[optB88-vdW//r2SCAN+rVV10] amorphous Ta₂O₅ film surface with an areal OH density of 4.7/nm², reaction [C2H3O2]* + Ru(tmm)(CO)3 → [C2H3O2]Ru(tmm)(CO)2* + CO (Ru(tmm)(CO)3 = tricarbonyl(trimethylenemethane)ruthenium) at a full inhibitor layer of acetic acid (bound by AcOH + OH* → C2H3O2* + H2O; 3.9 per nm²), less one molecule per cell,, 1.27 nm² surface unit cell (remark: not checked against measurements; one patch of a glass that a learned potential made; the slab has a lower form): adsorbed-product state energy with respect to the isolated reactants = 0.00 eV, overall reaction energy, separated reactants to separated products = 0.33 eV
[HSE06 on r2SCAN geometries] amorphous In-Ga-Zn oxide (In:Ga:Zn = 4:1:1), H atom (neighbours In at 1.86 Å (which has 5 O), In at 1.90 Å (5 O); nearest O at 2.35 and 2.46 Å) at an O vacancy holding one H (charge 0; as H on metal; the missing O was bonded to 3 In and 1 Ga; nearest metals In at 1.8 Å, In at 1.9 Å, In at 2.5 Å, In at 3.3 Å and In at 3.4 Å) (remark: not checked against measurements; a learned potential made the glass; it may ionize in a larger cell; this form is never the stable one in HSE06): ¹H Fermi contact hyperfine coupling = 13.7 MHz, ¹H hyperfine coupling tensor principal component (smallest in magnitude) = 12.4 MHz, ¹H A-tensor principal value (middle by absolute value) = 13.0 MHz, principal value of A(¹H) with the largest magnitude = 15.5 MHz
[r2SCAN-D4//ωB97X-D3(BJ)] gas-phase dissociative ionization e⁻ + Zn(dmae) → Zn + dmae⁺ (rearranged) + 2 e⁻, dmae: 2-dimethylaminoethoxo (remark: not checked against measurements): thermodynamic threshold energy at 0 K = 6.82 eV
[HSE06 on r2SCAN geometries] a-In₂O₃, In atom (bonded to 6 O at 2.07 to 2.28 Å) (the lower in coupling of 2 such), defect-free quenched configuration #2 (remark: such values missed their lab check, which had only other elements; a learned potential made the glass): ¹¹⁵In nuclear quadrupole coupling constant (C_Q) = -118 MHz
[BEEF-vdW on rescaled rev-vdW-DF2 geometries] atomic N on the Al/Sc-terminated Al3Sc(111) surface, 1.1 N atoms/nm², most stable site (remark: the same calculation in rev-vdW-DF2 missed its lab check on pure metals): adsorption energy for NH₃(g) + * → N* + 3/2 H₂(g) (negative if exothermic) = -0.32 eV
[PBEsol + non-self-consistent spin-orbit coupling on rescaled r2SCAN geometries] WSi₂ [I4/mmm, No. 139], free-standing 0.68 nm thick (110) film, slab of 3 atomic layers, ordered O adlayer (5.6 atoms/nm²) on the top surface, 300 K, transport along [11̄0] (remark: not checked against measurements): ballistic conductance normalised to width = 5.83 G₀/nm, area-normalized ballistic conductance = 0.664 ×10¹⁵ S/m², (G_bal/A)/(G_bal/A)_bulk = 5.03, CRTA conductivity divided by the bulk value at identical τ = 2.24, ballistic conductance normalized to the clean-film value in the same crystallographic direction = 0.894
[r2SCAN on r2SCAN+rVV10 geometries] bare (100) face of TiN, C atom (bonded to O and Mo, and to Ti of the surface) of intact adsorbed Mo(CO)6, adsorption density 0.86 nm⁻²: Q_Bader of C (ground state) = 0.41 e, atoms-in-molecules (AIM) charge on C with the core vacancy present and its charge counted = -0.29 e, core-hole-induced increase in the adsorbate's Bader electron count (overestimates CT) = 1.09
[PBE0-D3(BJ)/SMD//B3LYP-D4] oxidation of the Si–H bond in the SiGe cluster model Si(GeH₃)₂(SiH₃)–H by H₂O₂ in aqueous solution, microsolvated by 3 additional waters, etchant at 1 mol L⁻¹, alternative to the lowest-energy path found, oxidation in a single step (remark: this method missed its lab check): effective activation Gibbs energy at 25 °C (maximum rise above the lowest preceding minimum, reactants included) = 138.8 kJ/mol
[HSE06 hybrid DFT] cristobalite-like GeSe2 [I-42d], interstitial As (remark: this charge state isn't settled): nearest-neighbour As–Se distance, charge state 0 = 2.37 Å, nearest-neighbour As–Se distance, charge state -1 = 2.40 Å
[r2SCAN+rVV10] initially clean rutile TiO₂(110) with 5.2 O atoms per nm² each replaced by 2 Br atoms, surface unit cell of 1.15 nm² (remark: a rebuilt layer, which a real surface needn't reach; from a provisional projection; sensitive to the slab's thickness): ICOHP(Br-Ti), mean for added Br bonded to 2 Ti = -2.44 eV, mean bromine–titanium bond order (ICOBI) for added bromine bound to 2 Ti = 0.49
[r2SCAN meta-GGA] Sb substituting for Si at the metastable form of the coincidence interface of Si-terminated NiSi2(111) with O-terminated α-quartz SiO2(0001), substituting on the most compressed Si site, one solute atom per 0.88 nm², matched at 7:4 surface cells, rotated by 19.1°, SiO2 strained by 2.4% and 2.4% (remark: not checked against measurements; an idealized interface, with no sites tried inside the SiO2; the partner has distorted; the clean interface may be only metastable; the solute relaxes over 1 Å off that site): segregation energy from substitutional solution in the NiSi₂ bulk (negative when the solute is bound) = 0.15 eV
[r2SCAN meta-GGA] Cu3Al [Pmmn], Al vacancy, with the a axis shorter than b: ΔV_rel, 128-site supercell = -5.2 Å^3